K2AlCO7P (space group P21/m); HSE; calculated bandgap 6.9 eV
Ga6La5Ca (space group Cmmm); r²SCAN; imaginary part of the interband dielectric function at 0.5 eV 24; imaginary part of the interband dielectric function at 0.75 eV 24; imaginary part of the interband dielectric function at 1 eV 35; imaginary part of the interband dielectric function at 1.25 eV 40; imaginary part of the interband dielectric function at 1.5 eV 36; imaginary part of the interband dielectric function at 2 eV 29
layered perovskite Ta2SrLi2O7 (space group Cmcm); r²SCAN shifted to the HSE06 gap; long-wavelength refractive index 2.00; ε_inf 4.02; refractive index at 589 nm 2.05; Δn (long-wavelength limit) 0.034; Δn at 589 nm 0.030; Abbe no. 31
NiPd6Au5 (space group Immm); r²SCAN; magnetic polarization J 0.11 T; spin polarization P at the Fermi energy -21 %
GaAu6Mg2 (space group P42/mnm); r²SCAN; mean ε2 over 800–2500 nm (interband only, no Drude term) 64
PtNiMnTa (space group Pmmm); r²SCAN; avg. Bader charge (Ta) 1.25 e; avg. Bader charge (Mn) 0.39 e; avg. Bader charge (Ni) -0.29 e; avg. Bader charge (Pt) -1.35 e
Ba5SnTe6 (space group C2/m); r²SCAN+rVV10; shear modulus 18.7 GPa; tensile modulus 47.4 GPa; Poisson's ratio ν 0.27; D_calc 5.26 g/cc; bulk modulus 33.8 GPa; universal anisotropy 2.0
tellurium(II) bromide (space group P1); r²SCAN+rVV10; calculated lowest direct energy gap with spin–orbit effects 1.21 eV
IrLi5O4 (space group C2/m); r²SCAN; heat of formation -1.7 eV/atom
InLa2Sb4 (space group P-4m2); r²SCAN+rVV10; mean ε2 over 800–2500 nm (interband only, no Drude term) 16
Sn3SrBa (space group Cmcm); r²SCAN; calculated bandgap 0.0 eV
BaTiRuP2 (space group I-4m2); r²SCAN; imaginary part of the interband dielectric function at 3 eV 11; imaginary part of the interband dielectric function at 5 eV 8.7